formula; symmetry; functional; result
AuSbBr4; C2/c; r²SCAN+rVV10; "average Bader volume of Au 32.6 Å^3; average Bader volume of Sb 20.4 Å^3; average Bader volume of Br 35.8 Å^3"
C28H24Cd2N6O12; P-1; r²SCAN+rVV10; "average Bader volume of N 11.0 Å^3; average Bader volume of H 5.2 Å^3; average Bader volume of Cd 14.7 Å^3; average Bader volume of C 9.7 Å^3; average Bader volume of O 15.7 Å^3"